Compound  Symmetry  Case  Functional  Remark  Result  expt.
Rb2MnPdCl6  P4/mmm  transition: Néel  PBE force theorem, mean field  -  MFA Néel temperature from force-theorem J_ij 572 K  -
ZrRu2Be  Fm-3m  -  r2SCAN meta-GGA  -  volume 14.2 Å3/atom  -
monoclinic Bi2Se3 (bismuth selenide)  C2/m  -  HSE06+D3  -  calculated direct band gap 1.31 eV; ρ 7.80 g/cm³  Bi2Se3 (R-3m): density 7.51 g/cm³ (298 K); Bi2Se3 (tetradymite, R-3m): band gap 0.27 eV (298 K)
tetragonal Fe-Ga-Al compound FeGaAl  I4mm  -  r2SCAN meta-GGA  -  formation energy from the elements -0.12 eV per atom  -
Cs2ZnSn4  P2/c  -  DFT (PBE)  -  formation energy from the elements -0.20 eV per atom  -
tetragonal Cs2CuAuI6 (cesium copper gold iodide)  I4/mmm  -  r2SCAN meta-GGA  -  calculated E_gap 0.81 eV  -
tetragonal NaZnAs (sodium zinc arsenide)  P4/nmm  -  r2SCAN+rVV10, from the elastic constants  -  v_L (polycrystal) 4.22 km s⁻¹; v_t (polycrystal) 2.42 km s⁻¹; Debye characteristic temperature from elastic data 292 K  -
rhombohedral SSiY2  R-3m  -  r2SCAN+rVV10  -  ρ 4.27 g/cm³; decomposition energy ΔE_d (compound minus competing phases) 59 meV/atom; cohesive energy 5.75 eV per atom; density of states at the Fermi level 0.21 per eV per atom  -
triclinic BeFLiO4S  P-1  -  HSE06 hybrid DFT  -  formation energy from the elements -2.19 eV per atom  -
trigonal Al2HfS4 (aluminum hafnium sulfide)  P-3m1  -  an optimally tuned hybrid (PBE-based, with a spin-orbit correction)  -  calculated difference between the minimum direct gap and the fundamental gap with the optimally tuned hybrid functional 0.68 eV  -
tetragonal CsCrCl3 (cesium chromium chloride)  I4/mcm  -  r2SCAN+U+rVV10  -  formation energy from the elements -1.79 eV per atom  -
tetragonal Ni2CrO5 (nickel chromium oxide)  I4_1/amd  -  r2SCAN+U+rVV10  -  largest altermagnetic band splitting 0.32 eV; average AM spin splitting 0.070 eV; energy by which the lowest altermagnetic ordering is favored over its best non-AM competitor 23.9 meV per magnetic atom  -
Rb4Ti3F12  I4/mmm  -  r2SCAN+U  the magnetic order is undecided  largest site-resolved magnetic moment 1.00 μB; saturation magnetisation μ_0M_s 0.08 T; magnitude of the spin polarisation of the Fermi-level density of states 99 %; magnetic energy difference ΔE = E_other − E_FM (lowest-energy other order) -5.2 meV per magnetic atom  -
triclinic As4Cs2Ni2O11  P1  -  r2SCAN+U  -  formation energy from the elements -1.56 eV per atom  -
orthorhombic Cs3Co2O5 (cesium cobalt oxide)  P2_12_12_1  -  r2SCAN+U  -  formation energy from the elements -1.36 eV per atom  -
Mg3BeSe4  P-43m  -  r2SCAN+rVV10  -  formation energy from the elements -1.28 eV per atom  -
tetragonal ILa3O4  P4/mmm  -  r2SCAN+rVV10  -  formation energy from the elements -3.49 eV per atom  -
tetragonal V-Be compound V3Be2  P4/mbm  -  r2SCAN meta-GGA  -  largest site-resolved magnetic moment 0.83 μB; saturation magnetisation μ_0M_s 0.00 T; magnitude of the spin polarisation of the Fermi-level density of states 0.0 %; magnetic energy difference ΔE = E_other − E_FM (lowest-energy other order) -10 meV per magnetic atom  -
MgIn2Se4  C2/m  -  r2SCAN+rVV10  -  volume 27.3 Å3/atom  -
MnCoPtAl  R-3m  -  r2SCAN meta-GGA  -  ρ 10.58 g/cm³; decomposition energy ΔE_d (compound minus competing phases) 38 meV/atom; cohesive energy 4.98 eV per atom; density of states at the Fermi level 0.22 per eV per atom  -
tetragonal ordered LiBr0.75Cl0.25  I-42m  -  r2SCANh  -  calculated direct band gap 6.42 eV; ρ 2.64 g/cm³; decomposition energy ΔE_d (compound minus competing phases) 6 meV/atom  -
monoclinic Cl3Ir2RhTe3  C2/m  -  r2SCAN+D4  -  ρ 7.57 g/cm³; decomposition energy ΔE_d (compound minus competing phases) 42 meV/atom  -
orthorhombic InMgPTe  Pmn2_1  -  HSE06 hybrid DFT  -  calculated E_gap 1.94 eV  -
rhombohedral Cs2TlBiBr6 (cesium thallium bismuth bromide)  R-3  -  r2SCAN+rVV10  -  calculated E_gap 2.27 eV  -